tetragonal CaMg₃₀O₃₂V (P4/mmm, no. 123) by r2SCAN+U -> electric field gradient (EFG) V_zz at calcium nuclei 0.098 ×10²¹ V/m², EFG asymmetry (Ca) 0.00, Ca quadrupolar coupling constant C_Q (absolute value) 0.096 MHz, highest-frequency Ca NQR line 0.021 MHz, electric field gradient (EFG) V_zz at vanadium nuclei 0.60 ×10²¹ V/m², EFG asymmetry (V) 0.00
monoclinic C₁₀H₁₀N₂O₂S (Cc, no. 9) by r2SCAN+rVV10 -> electric field gradient (EFG) V_zz at sulfur nuclei -25.4 ×10²¹ V/m², EFG asymmetry (S) 0.73, S quadrupolar coupling constant C_Q (absolute value) 42.6 MHz, highest-frequency S NQR line 23.1 MHz
orthorhombic Ga₃MgSc (Cmcm, no. 63) by r2SCAN -> electric field gradient (EFG) V_zz at scandium nuclei -1.40 ×10²¹ V/m², EFG asymmetry (Sc) 0.84, Sc quadrupolar coupling constant C_Q (absolute value) 7.44 MHz, highest-frequency Sc NQR line 1.47 MHz, electric field gradient (EFG) V_zz at magnesium nuclei -0.49 ×10²¹ V/m², EFG asymmetry (Mg) 0.69
tetragonal CoMnRh₆ (P4/mmm, no. 123) by r2SCAN -> electric field gradient (EFG) V_zz at manganese nuclei -0.38 ×10²¹ V/m², EFG asymmetry (Mn) 0.00, Mn quadrupolar coupling constant C_Q (absolute value) 3.07 MHz, highest-frequency Mn NQR line 0.920 MHz, electric field gradient (EFG) V_zz at cobalt nuclei 0.95 ×10²¹ V/m², EFG asymmetry (Co) 0.00
tetragonal FrNb₃O₁₀Ra₂ (P4/mmm, no. 123) by r2SCAN -> electric field gradient (EFG) V_zz at francium nuclei 3.07 ×10²¹ V/m², EFG asymmetry (Fr) 0.00, electric field gradient (EFG) V_zz at radium nuclei 4.57 ×10²¹ V/m², EFG asymmetry (Ra) 0.00
orthorhombic InNiY (Pnma, no. 62) by r2SCAN -> electric field gradient (EFG) V_zz at yttrium nuclei 3.75 ×10²¹ V/m², EFG asymmetry (Y) 0.15, electric field gradient (EFG) V_zz at nickel nuclei 4.87 ×10²¹ V/m², EFG asymmetry (Ni) 0.74, Ni quadrupolar coupling constant C_Q (absolute value) 19.1 MHz, highest-frequency Ni NQR line 10.4 MHz
triclinic Ga₂In₂Pd₇ (P1̄, no. 2) by r2SCAN -> electric field gradient (EFG) V_zz at indium nuclei 10.3 ×10²¹ V/m², EFG asymmetry (In) 0.91, In quadrupolar coupling constant C_Q (absolute value) 192 MHz, highest-frequency In NQR line 29.8 MHz, electric field gradient (EFG) V_zz at gallium nuclei 2.65 ×10²¹ V/m², EFG asymmetry (Ga) 0.89
orthorhombic F₆HfSr (Cmme, no. 67) by r2SCAN -> electric field gradient (EFG) V_zz at strontium nuclei 5.01 ×10²¹ V/m², EFG asymmetry (Sr) 0.33, Sr quadrupolar coupling constant C_Q (absolute value) 37.0 MHz, highest-frequency Sr NQR line 6.11 MHz, electric field gradient (EFG) V_zz at hafnium nuclei 21.2 ×10²¹ V/m², EFG asymmetry (Hf) 0.06